Crystal, Space group, Case, Method, Result
Bi2O2Te, #139, ε_biax = -1.6% in the (110) plane, GGA-PBEsol, frequency of the lowest Γ-point optical mode (negative values denote imaginary frequencies) 54.27 cm^-1
rock-salt BaO, -, ε_biax = +0.5% in the (110) plane, r2SCAN meta-GGA, frequency of the lowest Γ-point optical mode (negative values denote imaginary frequencies) 92.10 cm^-1
TiNH, #216, under +3% shear between [001] and [110], DFT-LDA, frequency of the lowest Γ-point optical mode (negative values denote imaginary frequencies) 180.8 cm^-1
intermetallic CaLaNiCu, #38, -4.5% strain applied along the [001] axis, r2SCAN meta-GGA, frequency of the lowest Γ-point optical mode (negative values denote imaginary frequencies) 76.72 cm^-1
CaBiS2Br, #12, ε_biax = +3% in the (010) plane, r2SCAN meta-GGA, frequency of the lowest Γ-point optical mode (negative values denote imaginary frequencies) 31.94 cm^-1; mean high-frequency relative permittivity 5.310; directionally averaged long-wavelength refractive index 2.304
La2Pt2Al, Immm, on the lattice of La2Ni2Al, HSE06 hybrid DFT, frequency of the lowest Γ-point optical mode (negative values denote imaginary frequencies) 90.30 cm^-1
intermetallic WPt5, #189, +1% strain applied along the [1-100] axis, GGA-PBEsol, frequency of the lowest Γ-point optical mode (negative values denote imaginary frequencies) 78.35 cm^-1
Ga2Te3, I41md, -0.75% biaxial strain in the (001) plane, GGA-PBEsol, frequency of the lowest Γ-point optical mode (negative values denote imaginary frequencies) 27.41 cm^-1